First-principles data

## cubic diamond (C), substitutional titanium, charge +1, spin 1/2, about C1 symmetry, nucleus: Ti with 12 C at 1.81 to 2.61 Å, part of the defect and with the most spin
PBEsol on HSE06 geometries results
remark: transition-metal guests' couplings missed their lab check; much of the isotropic part may be the PAW potential's error; the orbital term is left out, and may be large
isotropic ⁴⁷Ti hyperfine coupling a: 3.65 MHz

## amorphous HfO2 with 6.7 F atoms/nm², C atom (bonded to 3 F and C; one of 2 alike) of intact adsorbed hexafluoroacetylacetone (enol), coverage 0.84 per nm²
PBEsol ΔSCF on r2SCAN+rVV10 geometries results
remark: its lab check passed, but had no case like this; one small patch, and a learned potential made the glass; the surface is metastable, as it has a lower form; a bond of the surface opens
core-level C 1s binding energy (from the vacuum level of the adsorbate-free surface, calibrated to one measured line): 297.35 eV

## glassy In2O3, In atom (bonded to 4 O; 2.69 Å from the defect) at interstitial H (charge -1; as a hydroxyl; nearest metals In at 2.7 Å, In at 2.8 Å, In at 2.9 Å, In at 3.2 Å and In at 3.7 Å)
DFT-r2SCAN results
remark: such values missed their lab check, which had only other elements; a learned potential made the glass; metals trap two of the electrons, and in HSE06 such forms are almost never as stable as charge +1
quadrupole coupling C_Q of ¹¹⁵In: 164 MHz
field-gradient asymmetry η: 0.87

## bare m-ZrO2(-111) surface, C atom (in C4H9S; bonded to 3 H and C) of reacted BuSH (split into C4H9S (on Zr) and H (on O)), coverage 0.75 per nm²
HSE06 ΔSCF on r2SCAN+rVV10 geometries results
remark: not checked against measurements; other products may be lower
core-level C 1s binding-energy shift (relative to C bonded to 3 H and C in gaseous BuSH): -0.75 eV